Simulation summary

[VASP (PBEsol with hybrid band edges)] lithium-doped Cu2O with a dopant concentration of 10^19.6 cm⁻³, annealed at 900 °C after growth at 990 °C, an anion share of 0.45 and a hydrogen partial pressure of 10^0 bar (remark: hydrogen from H2 or its compound with the anion, whichever gives it the lower chemical potential): acceptor depth = 0.145 eV, log10(compensating charge concentration [cm^-3]) = 19.37, log₁₀ solid solubility (cm⁻³) = 21.20, chemical-potential supersaturation = -0.402 eV